{"formula": "Cs3RbAg2Sb2", "sg": "Pm", "xc": "r2SCAN with spin–orbit coupling", "spin splitting ΔEVB [meV]": 16, "coefficient α of the SOC-induced valence-band spin splitting [eV Å]": 0.12, "conduction-electron spin splitting [meV]": 0.00}